DFT results

[DFT-HSE06] CsKNi2Cl8 (R-3): calculated smallest valence-to-conduction band separation at the same k-point = 2.73 eV
[r2SCAN+U] Cs2LiWF6 (Pmmn): mean atomic volume = 17.1 Å³ per atom